First-principles data

Within r²SCAN+rVV10, the removal of one surface atom as GaF3(g) on restructured β-Ga2O3(010) surface, fluorinated with terminal and bridge-bonded F, onto which 0.7 HF per nm² have been adsorbed (surface unit cell of 1.37 nm²) (remark: not checked against measurements; a rebuilt layer, which a real surface needn't reach; an upper bound) is found to have a ΔE_rem (minimum over sites found, any ligands supplied by the surface) of 4.12 eV.

HfCl4 adsorbed on a full inhibitor layer of ethanethiol (bound by EtSH + OH* → C2H5S* + H2O; 3.3 per nm²) on amorphous HfO2 with 6.7 OH per nm² (1.19 nm² cell) was studied in r²SCAN+rVV10 (remark: one patch of a glass that a learned potential made), where its d(Cl_ads–H_surf), shortest equals 2.19 Å, its d(Hf_ads–O_surf), shortest equals 2.50 Å, its shortest Hf–S distance between the molecule and an inhibitor (Hf in the molecule, S in the inhibitor) equals 2.61 Å, its precursor Hf height above the top non-hydrogen atom of the undisturbed layer equals -0.4 Å and its net QTAIM (Bader) charge of the adsorbed species equals -0.16 e.

one Li atom on suspended single-layer 1H-MoS2 with a vacancy cluster of one Mo plus three nearest-neighbour S atoms, cut from the top face (adsorption from the upper side, 77 sheet atoms per supercell) was studied in r²SCAN+rVV10, where its HOMO energy referenced to vacuum at the atom-bearing face equals -4.99 eV and its energy of the lowest unoccupied state referenced to the atom-side vacuum level equals -4.59 eV.

a free-standing (001) slab of polar orthorhombic (Pca21) Hf0.5Zr0.5O2 with 6 cation layers (polar axis c, Hf and Zr in alternate planes, in-plane lattice relaxed, with areas as cut, with 1 × (OH⁻ added on the positive face and H⁺ added on the negative face) per 26 Å² cell) was studied in r²SCAN on r²SCAN+rVV10 geometries (remark: not checked against measurements), where its surface energy γ (mean of both faces, relative to the crystal and free H2O at 0 K) equals 1.24 J/m^2, its energy with respect to the bulk monoclinic (P21/c) phase and isolated H2O at 0 K equals 396.4 meV per cation and its bulk energy difference ΔE, parent phase minus monoclinic (P21/c) phase equals 55.3 meV per cation.